1. MgAgAs-type ScAuSn(110) surface, 11.3-Å-thick slab: DFT-PBE (remark: doubtful: it includes the strain energy of another functional's geometry) surface energy 1.3 J/m²
2. hcp gold(0001) surface, 7.3-Å-thick slab: DFT-PBEsol surface energy 0.9 J/m²; vs measured: Au (Fm-3m): mean surface energy 1.35 J/m²